Computed values

When the etch step *Ga + *AsH2 + HCl(g) → *Ga-Cl + AsH3(g) (HCl turning AsH2 into AsH3, with its Cl going to Ga; once the site has reacted with 2 HCl) on clean (110) facet of In<sub>0.5</sub>Ga<sub>0.5</sub>As (1.46 nm² surface cell) is calculated with r2SCAN+rVV10 (remark: not checked against measurements; other bonds change too; the alloy is an ordered stand-in), the reaction energy (from the separated reactants to the separated products, at the best site found) is -0.78 eV.